[DFT-HSE06] diamond cubic Si [Fd-3m], pair made of H in an interstitial position and a Zn substitutional (H(i)–Zn(Si)), charge 0, spin 1/2, about C1 symmetry, nucleus: Zn with 1 H at 1.75 Å and 3 Si at 2.33 to 2.39 Å, part of the defect, 2.39 Å from the atom with the most spin (remark: probably depends on the cell's size): N↑ − N↓ in the atom's Voronoi cell = 0.110 electrons, integrated s spin density inside the atomic PAW sphere = -0.004 electrons, local p-channel spin population (PAW-sphere projection) = 0.063 electrons, d-projected spin magnetization within the atom's PAW sphere = 0.007 electrons
[r2SCAN on HSE06 geometries] 4H-SiC [P63mc], vacancy of Si next to interstitial F, 4H polytype, charge -1, spin 1, on the hexagonal site of Si, about Cs symmetry, nucleus: Si with 4 C at 1.81 to 1.90 Å, 1.81 Å from the atom with the most spin, mean of 2 alike: N↑ − N↓ in the atom's Voronoi cell = 0.002 electrons
[DFT-HSE06] monoclinic HfO2 [P21/c], Ni on Hf's site, charge -1, spin 1/2, about C1 symmetry, nucleus: Hf with 7 O at 2.04 to 2.25 Å, 3.78 Å from the atom with the most spin (remark: the ground state is unsure): N↑ − N↓ in the atom's Voronoi cell = -0.001 electrons, local p-channel spin population (PAW-sphere projection) = -0.001 electrons, d-projected spin magnetization within the atom's PAW sphere = -0.001 electrons